{"formula": "Y2CoRu", "sg": "Fm-3m", "xc": "r²SCAN", "closest Y–Co contact distance [Å]": 2.95, "closest Y–Ru contact distance [Å]": 2.95}
{"formula": "Cs4Pa3O10", "sg": "I4/mmm, #139", "xc": "r²SCAN", "closest Pa–O contact distance [Å]": 2.00, "closest Cs–O contact distance [Å]": 3.13}
{"formula": "Rb3HgMn2Br9", "sg": "P-3m1, #164", "xc": "r2SCAN+U+rVV10", "closest Mn–Br contact distance [Å]": 2.66, "closest Hg–Br contact distance [Å]": 2.77, "closest Rb–Br contact distance [Å]": 3.80}
{"formula": "Sc3O2Se2", "sg": "C2/m, #12", "xc": "r²SCAN", "closest Sc–O contact distance [Å]": 2.09, "closest Sc–Se contact distance [Å]": 2.69}
{"formula": "Cs3TlNi2F9", "sg": "P-3m1, #164", "xc": "r2SCAN+U", "closest Ni–F contact distance [Å]": 2.01, "closest Tl–F contact distance [Å]": 2.41, "closest Cs–F contact distance [Å]": 3.04}
{"formula": "Zr3Au2Al7", "sg": "R-3m, #166", "xc": "r²SCAN", "distance between nearest aluminum atoms [Å]": 2.60, "closest Au–Al contact distance [Å]": 2.64, "closest Zr–Al contact distance [Å]": 3.05, "closest Zr–Au contact distance [Å]": 3.09}
{"formula": "LaRuGa", "sg": "Pnma", "xc": "r²SCAN", "closest Ru–Ga contact distance [Å]": 2.61, "closest La–Ru contact distance [Å]": 2.92}
{"formula": "Mn2RuSe4", "sg": "C2/m, #12", "xc": "r²SCAN", "closest Ru–Se contact distance [Å]": 2.50, "closest Mn–Se contact distance [Å]": 2.55}
{"formula": "Pd6Al2Ge", "sg": "P4_2/mnm, #136", "xc": "r²SCAN", "closest Pd–Ge contact distance [Å]": 2.50, "closest Pd–Al contact distance [Å]": 2.58}
{"formula": "Rb3AsBr6", "sg": "P2_1/c, #14", "xc": "r2SCAN+rVV10", "closest As–Br contact distance [Å]": 2.65, "closest Rb–Br contact distance [Å]": 3.27}
{"formula": "FeN4", "sg": "C2/m, #12", "xc": "r²SCAN", "distance between nearest nitrogen atoms [Å]": 1.33, "closest Fe–N contact distance [Å]": 1.86}
{"formula": "Y6Co2Au", "sg": "Immm, #71", "xc": "r²SCAN", "distance between nearest cobalt atoms [Å]": 2.17, "closest Y–Co contact distance [Å]": 2.76, "closest Y–Au contact distance [Å]": 2.93}
{"formula": "veszelyite (Cu2Zn(PO4)(OH)3·2H2O)", "xc": "r2SCAN+U", "closest H–O contact distance [Å]": 0.97, "closest P–O contact distance [Å]": 1.54, "closest Cu–O contact distance [Å]": 1.93, "closest Zn–O contact distance [Å]": 1.93}
{"formula": "Hf2Co2Si", "sg": "Cmmm, #65", "xc": "r²SCAN", "closest Co–Si contact distance [Å]": 2.26, "closest Hf–Co contact distance [Å]": 2.60}
{"formula": "SrZnAl", "sg": "P-6m2, #187", "xc": "r²SCAN", "closest Zn–Al contact distance [Å]": 2.67, "closest Sr–Zn contact distance [Å]": 3.39}
{"formula": "C8H16O6S4Sn", "sg": "C2/c, #15", "xc": "r2SCAN+rVV10", "closest H–C contact distance [Å]": 1.09, "closest C–O contact distance [Å]": 1.23, "closest O–S contact distance [Å]": 1.56, "closest C–S contact distance [Å]": 1.78, "closest Sn–O contact distance [Å]": 2.08}